At the r2SCAN+rVV10 level, an antiparallel bilayer of boron phosphide with its upper layer shifted 1/6 of the cell's long diagonal from Ab Ac stacking (sites lettered from the bottom, anions in capitals, Ab Ba is at 1/3) (remark: not checked against measurements) shows an energy relative to Ab Ba stacking of -5.82 meV per unit cell and an interlayer distance between facing atomic planes of 3.971 Å.